DFT results

Within DFT (r2SCAN), Ta₂Y₅O₁₂ (C2/m, No. 12) is found to have a mean distance from Y to its 6 nearest neighbours of 2.326 Å.